The (010) surface of AuAlS2 (P2/c) (7.1 Å film) was studied in mTASK, where its EA equals 2.85 eV. A (110)-oriented slab of Ta$_8$Zn (approximately 14 Å thick, with Nb on the outermost Ta sites) was studied in LDA, where its calculated band gap E$_g$ equals 0.00 eV. Within r²SCAN, Sr at the K position in scheelite-type potassium perruthenate (1 in every 4 substituted) is found to have a max. atomic spin moment m$_s$ of 0.577 μB. Mg4Ag3Ga (P4/mmm) was studied in r²SCAN, where its density of states within about 0.4 eV of the Fermi energy equals 0.291 states/eV per atom. The (100) facet of BaAg$_4$Sb$_2$ (No. 136) (film thickness 8.5 Å) was studied in r²SCAN, where its density of states within about 0.2 eV of the Fermi energy equals 0.228 states/eV per atom. Within PBEsol, VAu$_3$ (No. 129) (remark: without LO-TO splitting) is found to have a maximum zone-center phonon frequency (no LO-TO splitting) of 267 cm⁻¹. HgTl$_4$S$_2$ (No. 2) was studied in PET-MAD-S 1.6+D3(BJ) (machine-learned potential) (remark: without LO-TO splitting), where its maximum zone-center phonon frequency (no LO-TO splitting) equals 207 cm⁻¹. The (110) facet of Ta$_4$NbMo$_5$ (No. 123) (film thickness 6.8 Å) was studied in r2SCAN+D3(BJ)-ATM+SOC (remark: doubtful: it includes the strain energy of another functional's geometry), where its E$_{surf}$ equals 3.23 J m⁻². In at the Ge position (next to 1 Ge and 3 P) in Ge$_3$AsP$_2$ (No. 12) (1 in every 18 substituted) was studied in LDA (remark: doubtful: it includes the strain energy of another functional's geometry), where its ΔE$_{sub}$ equals 0.18 eV. Within PBEsol, a neutral Sc vacancy (next to 3 As and 3 Te) in Sc8As3Te4S (R-3m) (32-atom cell, from the pure elements) is found to have a ΔE$_f$ of 2.39 eV. Within LDA, the (101) facet of Nb$_5$IrRh$_4$ (No. 123) (film thickness 5.6 Å) is found to have a density of states within about 0.2 eV of the Fermi energy of 1.081 states/eV per atom. Within r²SCAN, SnZnSe$_2$ (No. 186) (remark: doubtful: it includes the strain energy of another functional's geometry) is found to have a heat of formation of -0.51 eV per atom. Within WC, a neutral vacancy on the As sublattice (site 4 of 4) in a sheet of germanium diarsenide (GeAs$_2$) (48-atom supercell) is found to have an EA of 4.86 eV. Within r2SCAN+SOC, YScSb$_2$ (No. 164) (remark: doubtful: it includes the strain energy of another functional's geometry) is found to have a heat of formation of -1.23 eV per atom. Within PBEsol, a neutral B interstitial in Mg12PdIn3 (P4/mmm) (32-atom cell) is found to have a density of states within about 0.4 eV of the Fermi energy of 0.412 states/eV per atom. Within HSE06, a 2D sheet of PbAt$_2$ (No. 186) (4-layer slab) is found to have an average electron effective mass of 0.18 m0. RhNi$_3$ (No. 139) was studied in PBEsol (remark: without LO-TO splitting), where its maximum zone-center phonon frequency (no LO-TO splitting) equals 274 cm⁻¹. The (010) facet of Sr$_2$HfTe$_4$ (No. 55) (film thickness 19.7 Å) was studied in TASK, where its ionization potential (IP) equals 4.45 eV. Hg$_2$B$_{23}$P$_{10}$As$_{10}$Sb$_5$ (No. 5) (far configuration) was studied in CHGNet 0.3.0 (machine-learned potential) (remark: doubtful: the cells may differ in a second way, such as a distortion that only some of them made, so their differences needn't come from the stated change), where its E$_{int}$ of the pair (< 0 for attraction) equals 0.655 eV. Within r²SCAN, a neutral vacancy on the W sublattice in WMoSiGe$_3$ (No. 8) (36-atom supercell) is found to have a density of states within about 0.4 eV of the Fermi energy of 0.169 states/eV per atom. K$_4$AuCuAsP (No. 8) was studied in MACE-MPA-0 (machine-learned potential), where its heat of formation equals -0.43 eV per atom. Within r2SCAN+rVV10, a neutral vacancy on the Ni sublattice in WRu$_2$Ni (No. 123) (32-atom supercell) is found to have a density of states within about 0.4 eV of the Fermi energy of 0.703 states/eV per atom. Within r²SCAN, Pb at the Zr position in Zr$_2$Ti$_3$CrN$_6$ (No. 2) (1 in every 4 substituted) is found to have a density of states within about 0.4 eV of the Fermi energy of 0.355 states/eV per atom, a spin polarisation near the Fermi level of -14.27 %, a total spin magnetic moment of the cell of 3.974 μB and a max. atomic spin moment m$_s$ of 2.414 μB. Within HISS, the (100) surface of Tl2HgGeTe4 (I-42m) (12.5 Å film) is found to have an ionization potential (IP) of 5.74 eV. Within BEEF-vdW, Ti substituting for V in NbVAl6 (P4/mmm) (1 in 4) is found to have a density of states within about 0.4 eV of the Fermi energy of 0.264 states/eV per atom. Within r²SCAN, a neutral vacancy on the Cu sublattice (next to 10 Cu and 2 Mg) in MgCu$_5$ (No. 155) (supercell of 24 atoms, under magnesium-rich conditions) is found to have a ΔE$_f$ of 1.09 eV. Within SOGGA, a neutral vacancy on the Ti sublattice in TiMoMn$_4$ (No. 216) (24-atom cell, chemical potentials of the pure elements) is found to have a ΔE$_f$ of 4.13 eV. LiTiSi2O6 (C2/c) was studied in HSE06, where its V/N equals 10.7 Å^3/atom. A neutral Pt-on-Ga antisite defect in MnIrPtGa (No. 119) (32-atom cell, chemical potentials of the pure elements) was studied in r²SCAN, where its ΔE$_f$ equals 1.14 eV. Ge at the C position (next to 1 Si, 2 Ti and 1 W) in WTi$_2$SiC$_4$ (No. 6) (1 in every 16 substituted) was studied in r²SCAN, where its density of states within about 0.4 eV of the Fermi energy equals 0.333 states/eV per atom. Within r²SCAN, HfTa2Nb2C5 (C2/m) is found to have a density of states within about 0.2 eV of the Fermi energy of 0.300 states/eV per atom. Cl at the S position (site 2 of 2) in Ge$_3$S$_2$Se (No. 11) (1 in every 8 substituted) was studied in rVV10, where its ΔE$_{sub}$ equals 0.13 eV.